{"formula": "Cr_1 on Hf(0001)", "xc": "r²SCAN+rVV10", "remark": "this method missed its lab check on barriers; the slab's magnetism may be an artefact", "surface migration energy by the hopping mechanism, easiest direction [eV]": 0.052}
{"formula": "clean Ru(0001) surface", "case": "band of the antisymmetric C-H stretch of CH3 bonded to three Ru (2 modes per cell) at the reacting site after the step SiMe3* → SiMe2* + Me* (earlier: SiMe3(NMe2) dissociates at its bond to NMe2), supercell cross-section 1.0 nm²", "xc": "rev-vdW-DF2", "remark": "such values missed their lab check in r2SCAN+rVV10; the product may have lower forms", "harmonic vibrational frequency (intensity-weighted average) [cm^-1]": 2770}
{"formula": "reaction Si₃H₈* → SiH₃SiH₂* + SiH₃* on Si-terminated CoSi₂(111) whose surface already holds 3.6 CO per nm²", "case": "cell cross-section 1.12 nm^2", "xc": "r²SCAN+rVV10//rev-vdW-DF2", "remark": "the same calculation in rev-vdW-DF2 missed its lab check on clean surfaces' barriers", "energy barrier for the surface reaction from the adsorbed initial state [eV]": 0.88, "transition-state energy referenced to the vapor-phase reactant [eV]": 0.41, "ETS(covered) − ETS(clean), both relative to the gas phase [eV]": 0.17}
{"formula": "HfSi2", "sg": "Cmcm", "case": "free-standing 2.43 nm thick (010) film, 16 atomic layers, both faces Si-terminated and cut 2.10 Å above the next Hf layer, 300 K, current along [001]", "xc": "PBEsol + non-self-consistent spin-orbit coupling on rescaled r²SCAN geometries", "remark": "not checked against measurements", "Sharvin conductance per width GSh/W at a Fermi-level offset of -0.2 eV [G₀/nm]": 15.5, "Sharvin conductance per width GSh/W at a Fermi-level offset of -0.1 eV [G₀/nm]": 14.6, "Sharvin conductance per width GSh/W at a Fermi-level offset of +0.1 eV [G₀/nm]": 12.0, "Sharvin conductance per width GSh/W at a Fermi-level offset of +0.2 eV [G₀/nm]": 12.5}
{"formula": "In vacancy near the interface of Al₂O₃ on cation-terminated In₀.₅Ga₀.₅As(001)", "case": "6.4 Å into the In0.5Ga0.5As from interface 2, the lower cation-terminated (001) face of In0.5Ga0.5As against Al2O3, at a site bonded to 4 As", "xc": "TASK", "remark": "one site in one model; the same calculation in HSE06 missed its lab check", "U_eff (q = -2) [eV]": 0.43}
{"formula": "monoclinic zirconia", "sg": "P2₁/c", "case": "F_O–Sc_Zr pair, charge +1, spin 1/2, on the O site with 3 Zr at a mean 2.09 Å, about C1 symmetry, nucleus: Zr with 7 O at 2.05 to 2.24 Å, 2.19 Å from the atom with the most spin", "xc": "r²SCAN on HSE06 geometries", "remark": "the isotropic part is numerically unsure by about 3 MHz; the isotropic part lacks core polarization; in a test radical the isotropic part was over 25% off the all-electron value", "⁹¹Zr isotropic hyperfine coupling constant [MHz]": 9.48}
{"formula": "4H-SiC", "sg": "P63mc", "case": "P on C's site next to interstitial C, on the hexagonal site of C, net spin 0 μB at charge +3 and 1 μB at charge +2, in a metastable form at charge +2", "xc": "DD-r²SCAN", "remark": "it has rearranged away from the named sites; the pair isn't bound at some charges; such values missed their lab check", "vertical emission energy for radiative electron capture at charge state +3 [eV]": 1.07, "vertical photoionisation energy for electron release from charge state +2 [eV]": 2.58, "photon energy of vertical emission on hole capture at charge +2, if radiative [eV]": 0.92, "vertical valence-band-to-defect transition energy, initial charge +3 [eV]": 2.43}
{"formula": "amorphous InGaZnO_x (In/Ga/Zn molar ratio 10/1/1)", "case": "Ga atom (bonded to 4 O at 1.81 to 1.87 Å), defect-free quenched configuration #5", "xc": "HSE06 on r²SCAN geometries", "remark": "such values missed their lab check; a learned potential made the glass", "⁷¹Ga quadrupolar coupling constant C_Q [MHz]": -9.1}
{"formula": "IrAl", "sg": "Pm3̄m", "case": "W diffusion by exchange with a vacancy, replacing iridium, with an iridium-site vacancy as its partner", "xc": "optB86b-vdW on r²SCAN geometries", "remark": "not checked against measurements; may not be converged with the cell's size; a structure wasn't relaxed in its final electronic state", "solute–vacancy binding energy (positive = attractive) [eV]": -0.30}
{"formula": "beta-silicon nitride", "sg": "P6₃/m", "case": "Oᵢ–Oᵢ pair, overall spin moment 0 μB when the defect charge is -2, 1 μB when it is -3, metastable arrangement when it is -2", "xc": "DD-r²SCAN", "remark": "a lower electronic state was found; one charge is never the lowest (negative U); the pair isn't bound at some charges; from an extrapolated curve; such values missed their lab check", "Franck–Condon relaxation energy in charge state -3 after a vertical transition from charge state -2 [eV]": 4.25, "Huang–Rhys factor in charge state -3, starting from the geometry of charge state -2": 99}
{"formula": "a Si vacancy near the interface of SiO2 on 4H-SiC(11-20)", "case": "6.8 Å into the 4H-SiC from interface 1, at a site bonded to 4 C, Fermi level at the VBM of 4H-SiC, against Si", "xc": "HISS", "remark": "one site in one model; not checked against measurements", "formation energy of the -1 charge state [eV]": 9.98, "formation energy of the -2 charge state [eV]": 12.93, "formation energy of the -3 charge state [eV]": 16.23, "formation energy of the -4 charge state [eV]": 20.07}
{"formula": "aqueous oxidation of the Si-H bond of Si(CH3)3-H (a cluster model of hydrogen-rich SiC or SiCO) by H2O2", "case": "concerted oxidation with 3 additional explicit waters, etchant concentration 1 mol L⁻¹", "xc": "DLPNO-CCSD(T)/CBS//B3LYP-D4 plus ωB97M-V/SMD solvation", "remark": "this method missed its lab check", "free energy of the pre-reaction complex with respect to the isolated reactants at 25 °C [kJ mol⁻¹]": 29.7, "Gibbs energy of activation Δ‡G from separate reactants (T = 25 °C, making Si–O and H–O, breaking Si–H and O–O, transferring 4 H) [kJ mol⁻¹]": 140.9, "ΔG(separated reactants → product complex) at 25 °C [kJ mol⁻¹]": -426.0}
{"formula": "CoF2(110)", "case": "reaction Co(CH3)* + F* → Co vacancy + CoF(CH3)(g) at a top Co atom (originally bonded to 5 F), 1.25 nm² cell", "xc": "r²SCAN+rVV10", "remark": "not checked against measurements", "desorption energy of the volatile etch product [eV]": 3.63}
{"formula": "amorphous TiSi₂O₆ network", "case": "reaction Ti-O + NH3 → Ti-NH2 + H-O of one molecule with one Ti-O bond, for cleavage of one 1.82 Å bond selected for a low transition-state energy, where the attacked Ti has 4 O neighbors and the departing O has 2 Ti neighbors, with an Ti–O–Ti angle of 131°", "xc": "r²SCAN+rVV10", "remark": "this method missed its lab check on reaction energies; a learned potential made the glass; other bonds change too; the search is unsure in glasses with a metal", "reaction energy relative to the gas-phase molecule and the pristine glass (negative = exothermic) [eV]": -0.24}
{"formula": "amorphous InGaO_x (In/Ga = 2/1)", "case": "In atom (bonded to 4 O; to 5 O without the defect; 2.53 Å from the defect) at an O vacancy holding one H (charge +1; as H on metal; the missing O was bonded to 4 In; nearest metals In at 2.2 Å, In at 2.2 Å, In at 2.5 Å, In at 2.6 Å and Ga at 3.6 Å)", "xc": "DFT (r2SCAN)", "remark": "not checked against measurements; a learned potential made the glass; without the cell's charged background, about 0.2 eV higher per unit of positive charge; with the core hole its sign may differ", "initial-state In 1s core-level binding energy shift relative to the In average in the defect-free film [eV]": 0.41, "defect-induced initial-state shift in the In 1s binding energy of the same atom [eV]": 0.39}
{"formula": "added fluorine atom in amorphous W₄N", "case": "saddle point that sets the percolation threshold energy in one cell, nearby W at 2.05, 2.07 and 2.50 Å, not ZPE-corrected", "xc": "DFT (r2SCAN)", "remark": "not checked against measurements; a most stable site has a host atom moved to another place, and a lower one may have been missed; an unconverged hop may be higher; for H in metallic glasses such barriers are mostly above the measured ones; a learned potential made the glass", "Ea for diffusion [eV]": 2.61}
{"formula": "O GB diffusion, Σ13 (431)[1̄11] symmetric tilt boundary in bcc Mo", "xc": "DFT (PBEsol)", "remark": "the same calculation in r2SCAN missed its lab check; the path in the bulk is nearly flat, and its top is unsure", "activation energy in the easiest direction minus the bulk value [eV]": 0.74}
{"formula": "amorphous InGaZnO_x (In/Ga/Zn molar ratio 1/3/2)", "case": "O atom (bonded to 2 In and 1 Ga; 3.26 Å from the defect) at an O vacancy (charge 0; the missing O was bonded to 1 In, 1 Ga and 2 Zn; nearest metals In at 1.5 Å, Zn at 1.8 Å, Ga at 2.0 Å, Zn at 2.5 Å and Ga at 3.6 Å)", "xc": "LAK on r²SCAN geometries", "remark": "such values missed their lab check; a learned potential made the glass", "¹⁷O C_Q [MHz]": 4.59}
{"formula": "monoclinic HfO₂(010) sandwiched between TiN(001) electrodes", "case": "N atom (bonded to 5 Ti at 2.01 to 2.11 Å; 2.2 Å from the defect's centre; 2.0 Å into the electrode from the electrode's outer plane) at a Ti vacancy (4.2 Å into the electrode from the electrode's outer plane) in a stack", "xc": "PBEsol ΔSCF on r²SCAN geometries", "remark": "atoms' shifts narrowly missed their lab check; one small model of the interface; the stack has a lower, rebuilt form", "ΔEB(N 1s) relative to the same atom in the defect-free system [eV]": -0.59, "ΔEB^initial(N 1s) vs. the same atom without the defect [eV]": -0.51, "final-state (screening) contribution to the N 1s binding energy shift relative to the same atom in the defect-free structure [eV]": -0.08}
{"formula": "short-circuited W(110)/ZrO₂(001)/W(110) capacitor with a polar Pca2_1 film", "case": "t = 10 cation planes, W (bcc) strained to film, abrupt, single-domain, P relative to Fm-3m fluorite", "xc": "LDA on r²SCAN+rVV10 geometries", "remark": "the same calculation in r2SCAN+rVV10 missed its lab check; includes any change in the interface's bonding", "electron barrier change ΔΦn upon polarization switching (away from the electrode minus toward it) [eV]": -0.26}
{"formula": "the gas-phase dissociation GaMe(OtBu) → GaMe + OtBu", "xc": "CCSD(T)//ωB97X-D3(BJ)", "remark": "not checked against measurements", "D_0 [eV]": 2.47}
{"formula": "amorphous InGaZnO_x (In/Ga/Zn molar ratio 1/3/6)", "case": "O atom (bonded to 1 In and 2 Zn at 1.89 to 2.02 Å), defect-free quenched configuration #7", "xc": "HSE06 on r²SCAN geometries", "remark": "such values missed their lab check; a learned potential made the glass", "¹⁷O C_Q [MHz]": 4.75}
{"formula": "self-trapped holes (a peroxide at charge +2) in amorphous Ga-Zn oxide (Ga:Zn = 1:2)", "case": "Fermi level at the conduction band minimum, against the perfect film", "xc": "hybrid DFT (HSE06)", "remark": "a learned potential made the glass; not checked against measurements, and a related check on crystals missed", "σ(E_form) across sites, EF = E_VBM, charge +2 [eV]": 0.54}
{"formula": "α-cristobalite SiO₂(101) surface with 4.9 F atoms per nm²", "case": "C atom (bonded to 2 H, N and C; C-N 1.46 Å, C-C 1.53 Å; one of 3 alike) of intact adsorbed Hf(NEtMe)4, coverage = 0.61/nm2", "xc": "HSE06 ΔSCF on r²SCAN+rVV10 geometries", "remark": "not checked against measurements", "ΔBE(C 1s) vs. gas-phase TEMAHf (reference C bonded to 2 H, N and C) [eV]": 0.52}
{"formula": "gas-phase reaction between SiHCl₃ and SiHCl yielding the insertion product SiH₂ClSiCl₃", "xc": "ωB97X-D3(BJ)", "molar activation entropy from infinitely separated reactants along the singlet reaction path at 1 bar and 298 K [J/(mol K)]": -163.0, "ZPE contribution to ΔH‡ relative to the separated reactants on the singlet surface [kJ mol⁻¹]": 1.0}
{"formula": "pseudomorphic Al0.25Ga0.75N on GaN(0001)", "case": "Ga atom (bonded to 3 N at 1.88 Å and 1 H at 1.95 Å; bonded to the added H; 4.3 Å into the GaN from the interface at the Ga face (0001) of GaN) at interstitial H (charge +1; 2.4 Å into the GaN from the interface at the Ga face (0001) of GaN) in a stack", "xc": "r²SCAN ΔSCF on HSE06 geometries", "remark": "atoms' shifts narrowly missed their lab check; one small model of the interface; the alloy is an ordered stand-in", "ΔEB(Ga 2p) relative to the same atom in the defect-free system [eV]": 1.10}
{"formula": "fluorinated wurtzite ZnO(0001), with 5.6 bridging F per nm²", "case": "surface Zn atom (bonded to 3 O, and to O of the adsorbate; 1.2 Å below the adsorbate-free surface's top heavy atom; one of 2 alike) beside reacted acetic acid (split into C2H3O2 (on Zn) and H (on F)), coverage = 0.92/nm2", "xc": "PBEsol ΔSCF on r²SCAN+rVV10 geometries", "remark": "its lab check passed, but had no case like this; the slab has an unscreened polarization field; the slab's own field lowers the top's lines by roughly 0.2 eV against the substrate's; other products may be lower", "binding energy offset of the zinc 2p3/2 photoemission peak from the substrate's own peak [eV]": 0.04}
{"formula": "GaN in the flat-layer P6_3/mmc-type hexagonal structure (planarity imposed), 33.3% of cation sites occupied by Gd", "case": "Ga₃₂Gd₁₆N₄₈ SQS supercell, one configuration, coherent with wurtzite (0001) at -2% biaxial strain", "xc": "r²SCAN+rVV10", "Bader charge of Ga (average) [e]": 1.58, "Bader charge of Gd (average) [e]": 1.91, "Bader charge of N (average) [e]": -1.69}
{"formula": "hydroxylated h-La₂O₃(0001) with 10.0 OH nm⁻²", "case": "N atom (in C6H18N3Ta; bonded to 2 C and Ta; N-C 1.44 Å, N-Ta 2.08 Å; one of 2 alike) of the adsorbed product of the step O-H* + O-Ta(NMe2)4* → (O)2Ta(NMe2)3* + HNMe2 (earlier: Ta(NMe2)5 binds at O-H and loses NMe2 as HNMe2), coverage = 0.83/nm2", "xc": "PBEsol ΔSCF on r²SCAN+rVV10 geometries", "remark": "its lab check passed, but had no case like this; one of several forms of this termination; the surface is metastable, as it has a lower form; the product may have lower forms; a little less sure, as it converged slowly", "BE(N 1s) relative to E_vac of the surface prior to adsorption (single-line experimental calibration) [eV]": 400.94}
{"formula": "surface decomposition of C₂H₆* to C₂H₅* + H* on the Al termination of NiAl(100)", "xc": "rev-vdW-DF2", "TS C···H distance (bond cleavage) [Å]": 1.48, "magnitude of the imaginary frequency at the transition state in the rigid-slab approximation [cm^-1]": 1274, "net Bader charge on the adsorbate in the activated complex [e]": -0.76, "zero-point energy correction to the forward activation energy [eV]": -0.17}
{"formula": "orthorhombic Hf₀.₅Zr₀.₅O₂ sandwiched between W(001) electrodes", "case": "O vacancy (2.0 Å into the orthorhombic Hf0.5Zr0.5O2 from the electrode's outer plane that the polarization points towards; nearest its centre are W at 2.0 Å, O at 2.1 Å and Hf at 2.2 Å) in a stack", "xc": "PBEsol on r²SCAN geometries", "remark": "atoms' shifts narrowly missed their lab check; one small model of the interface", "mean defect-induced chemical shift of the oxygen 1s binding energy (initial state, 2 atoms at 3.9 Å from the defect centre) [eV]": -0.01, "initial-state W 4f XPS shift produced by the defect at a single atomic site 3.9 Å from its center [eV]": -0.04, "initial-state Hf 4f XPS shift produced by the defect at a single atomic site 4.0 Å from its center [eV]": -0.24}
{"formula": "gas-phase protolysis Ru(C2H5)Cp(CO)2 + HBr → RuCpBr(CO)2 + C2H6", "xc": "ωB97X-D3(BJ)", "R_Ru–C (reacting bond in reactant 1) [Å]": 2.13, "MBO of the reacting Ru–C bond in reactant 1": 0.91, "Hirshfeld charge of Ru in the first reactant [e]": 0.33, "length of the reacting H–Br bond in the second reactant [Å]": 1.42, "Mayer bond order of the reacting H-Br bond in the second reactant": 0.99}